Calculated properties

Crystal & Symmetry & Functional & Result \\
\hline
monoclinic TlZnInI$_{4}$ & P2$_{1}$/m, no. 11 & r²SCAN+rVV10 & formation energy per atom -0.64 eV/atom \\
Sc3RhPd2Ga3 & P-62m & r²SCAN & ħω_p 3.08 eV; RMS Fermi velocity 3.14 ×10⁵ m/s; interconnect figure of merit ρλ 18.1 ×10⁻¹⁶ Ω m²; smallest principal plasma frequency 2.96 eV; largest intraband plasma frequency 3.13 eV; resistivity–mean free path product along the best axis 17.8 ×10⁻¹⁶ Ω m² \\
rhombohedral Sc$_{2}$CrVO$_{6}$ & R3, no. 146 & r²SCAN+U shifted to the HSE06 gap & direct optical absorption onset E$_{onset}$ at 1 μm⁻¹ 3.23 eV; theoretical optical absorption onset relative to E$_{g}$ 0.04 eV; direct optical absorption onset E$_{onset}$ at 10 μm⁻¹ 4.22 eV; 589 nm absorption coefficient due to k-conserving transitions 0.00 per μm; ideal solar cell efficiency η (thickness L = 0.5 μm, direct absorption) 0.8 % \\
monoclinic TlCuPO$_{4}$ & C2/c, no. 15 & r²SCAN+U & theoretical smallest direct gap 2.10 eV; theoretical band gap with SOC 2.04 eV \\
Ag5Al3 & C2/m & r²SCAN & elastic constant C$_{44}$ 32.3 GPa; elastic constant C$_{55}$ 46.1 GPa; elastic constant C$_{66}$ 47.9 GPa; elastic constant C$_{15}$ -20.6 GPa; elastic constant C$_{25}$ 13.5 GPa; elastic constant C$_{35}$ 4.2 GPa \\
orthorhombic Pd$_{5}$Ga$_{2}$ & Pnma, no. 62 & r²SCAN & interband imaginary permittivity ε″ at 3 eV 11; interband imaginary permittivity ε″ at 5 eV 6.2 \\
Y6PdSe5 & C2/m & r²SCAN & CIE L* 68; a* 11; b* coordinate in CIELAB colour space 25; CIE 1976 a,b chroma 27 \\
triclinic C$_{11}$H$_{10}$Cu$_{2}$I$_{2}$N$_{2}$S & P$\bar{1}$, no. 2 & r²SCAN+rVV10 & band gap pressure coefficient -11.3 meV/GPa; theoretical dE_g/d ln V 0.17 eV; theoretical V(∂E$_{g}$^dir/∂V) 0.12 eV; incompressibility K 15.3 GPa \\
orthorhombic AgAuSnSe$_{4}$ & Imma, no. 74 & r²SCAN+rVV10 & Ag 4d contribution to N(E$_{F}$) in states per eV per Ag atom 0.067; Au 5d contribution to N(E$_{F}$) in states per eV per Au atom 0.37; Sn 5s contribution to N(E$_{F}$) in states per eV per Sn atom 0.032; Sn 5p contribution to N(E$_{F}$) in states per eV per Sn atom 0.030; Se 4p contribution to N(E$_{F}$) in states per eV per Se atom 0.34 \\
monoclinic Ni$_{3}$Zn$_{2}$B & C2/m, no. 12 & r²SCAN & elastic shear modulus 72.3 GPa; Young's modulus of elasticity 192 GPa; Poisson ratio 0.33; density ρ 8.46 g cm⁻³; incompressibility K 183 GPa; universal anisotropy index (5G_V/G$_{R}$ + K$_{V}$/K$_{R}$ − 6) 0.34 \\
orthorhombic CaIrInGa & Cmc2$_{1}$, no. 36 & r²SCAN & interband imaginary permittivity ε″ at 0.5 eV 37; interband imaginary permittivity ε″ at 0.75 eV 26; interband imaginary permittivity ε″ at 1 eV 27; interband imaginary permittivity ε″ at 1.25 eV 23; interband imaginary permittivity ε″ at 1.5 eV 23; interband imaginary permittivity ε″ at 2 eV 11 \\
monoclinic V$_{2}$Ir$_{3}$Pt$_{3}$ & Pm, no. 6 & r²SCAN & number of electrons in occupied 3d states per V atom 3.8; centroid of the occupied V 3d PDOS (E$_{F}$ = 0) -2.68 eV; number of electrons in occupied 5d states per Ir atom 7.9; centroid of the occupied Ir 5d PDOS (E$_{F}$ = 0) -3.76 eV; number of electrons in occupied 5d states per Pt atom 8.8; centroid of the occupied Pt 5d PDOS (E$_{F}$ = 0) -4.52 eV \\
monoclinic BaGaNbO$_{5}$ & C2/c, no. 15 & r²SCAN & Ga–O nearest-neighbor distance 1.85 Å; Nb–O nearest-neighbor distance 1.96 Å; Ba–O nearest-neighbor distance 2.62 Å \\
tetragonal La$_{2}$NiRh$_{3}$Sn$_{4}$ & P$\bar{4}$m2, no. 115 & r²SCAN & density of states at the Fermi level 0.69 per eV per atom \\
Hg3HfS2Cl6 & P21/c & r²SCAN+rVV10 & effective mass of holes at 4° to the a-axis 1.7 m₀; hole effective mass along b 4.6 m₀; hole effective mass at 4° from the normal to the ab plane 8.4 m₀ \\
monoclinic ordered Ba$_{0.5}$Sr$_{0.5}$Bi$_{2}$ & Pm, no. 6 & r²SCAN+rVV10 & elastic shear modulus 18.4 GPa; Young's modulus of elasticity 46.5 GPa; Poisson ratio 0.26; density ρ 8.23 g cm⁻³; incompressibility K 31.9 GPa; universal anisotropy index (5G_V/G$_{R}$ + K$_{V}$/K$_{R}$ − 6) 0.39 \\
orthorhombic RbLiAg$_{2}$Br$_{4}$ & I222, no. 23 & r²SCAN+rVV10 & E_above_hull 27 meV atom⁻¹; cohesive energy E$_{c}$ 2.97 eV/atom; density ρ 4.62 g cm⁻³ \\
trigonal Mg$_{2}$Rh$_{3}$Ga & P$\bar{3}$m1, no. 164 & r²SCAN & worst-axis ρ$_{0λ}$ 11.9 ×10⁻¹⁶ Ω m² \\
Ca2LaGa4 & Immm & r²SCAN & Ca 3d contribution to N(E$_{F}$) in states per eV per Ca atom 0.38; La 5d contribution to N(E$_{F}$) in states per eV per La atom 0.81; La 4f contribution to N(E$_{F}$) in states per eV per La atom 0.055; Ga 4s contribution to N(E$_{F}$) in states per eV per Ga atom 0.012; Ga 4p contribution to N(E$_{F}$) in states per eV per Ga atom 0.43 \\
Sr2Zn7Al & P-4m2 & r²SCAN & distance between nearest zinc atoms 2.56 Å; Zn–Al nearest-neighbor distance 2.60 Å; Sr–Zn nearest-neighbor distance 3.31 Å \\
monoclinic Mo$_{2}$Ni$_{5}$Pt$_{5}$ & C2/m, no. 12 & r²SCAN & average net Bader charge per Mo atom 1.12 e; average net Bader charge per Ni atom 0.14 e; average net Bader charge per Pt atom -0.59 e \\
K2FeGeTe4 & I-42m & r²SCAN+rVV10 & average net Bader charge per K atom 0.79 e; average net Bader charge per Fe atom 0.77 e; average net Bader charge per Ge atom 0.44 e; average net Bader charge per Te atom -0.70 e \\
CuFeSe4 & P2/m & r²SCAN & distance between nearest selenium atoms 2.38 Å; Fe–Se nearest-neighbor distance 2.49 Å; Cu–Se nearest-neighbor distance 2.54 Å \\
V5WRu2 & I4/mmm & r²SCAN & V 3d contribution to N(E$_{F}$) in states per eV per V atom 0.67; W 5d contribution to N(E$_{F}$) in states per eV per W atom 0.44; Ru 4d contribution to N(E$_{F}$) in states per eV per Ru atom 0.35 \\
tetragonal Sc$_{2}$Co$_{5}$SnSi$_{2}$ & P4/mbm, no. 127 & r²SCAN & ħω_p 2.62 eV; RMS Fermi velocity 3.32 ×10⁵ m/s; interconnect figure of merit ρλ 26.7 ×10⁻¹⁶ Ω m²; smallest principal plasma frequency 1.90 eV; largest intraband plasma frequency 3.66 eV; resistivity–mean free path product along the best axis 14.9 ×10⁻¹⁶ Ω m² \\
KLi2AsSe4 & I-42m & r²SCAN+rVV10 shifted to the HSE06 gap & n$_{⊥c}$ (λ = 589 nm) 2.50; refractive index n$_{c}$ at 589 nm 2.41 \\
orthorhombic HfCuBi & Pmma, no. 51 & r²SCAN+rVV10 & worst-axis ρ$_{0λ}$ 140 ×10⁻¹⁶ Ω m² \\
orthorhombic K$_{2}$VCl$_{6}$ & Immm, no. 71 & r²SCAN+U+rVV10 shifted to the HSE06 gap & RI at 589 nm (along a) 2.09; index of refraction for b-polarized light (589 nm) 2.05; refractive index n$_{c}$ at 589 nm 2.00 \\
cubic Y$_{6}$Mg$_{23}$Sn & Fm$\bar{3}$m, no. 225 & r²SCAN & σ$_{abs}$/V for a small spherical nanoparticle in water at λ = 400–700 nm 16 μm²/μm³; σ$_{abs}$/V for a small spherical nanoparticle in water at λ = 700–1350 nm 4.5 μm²/μm³ \\
triclinic C$_{18}$H$_{12}$O$_{14}$Y$_{2}$ & P$\bar{1}$, no. 2 & r²SCAN+rVV10 & effective hole mass 4° away from the [1$\bar{1}$0] direction 21 m₀; effective hole mass 6° away from the [11$\bar{1}$] direction 36 m₀ \\
monoclinic Tl$_{2}$MnPa$_{2}$S$_{6}$ & C2/m, no. 12 & r²SCAN+rVV10 & Mn local moment 4.38 μ_B; Pa local moment -0.86 μ_B \\
triclinic TlIn2TiI6 & P1 & r²SCAN+U+rVV10 & average electron effective mass 3.20 m₀ \\